lateral Sn transport along the coincidence interface of the (111) face of Cu with the Si-terminated (111) face of 3C-SiC, 13:9 supercell match, relative rotation 13.9°, with the strain (-1.4% and -1.4%) applied to SiC by GGA-PBEsol (remark: the same calculation in r2SCAN missed its lab check; an idealized interface) => energy of the substitutional Sn above the most stable state of Sn there 0.00 eV, energy of the pair of substitutional Sn and a vacancy on Cu sites above the most stable state of Sn there 0.76 eV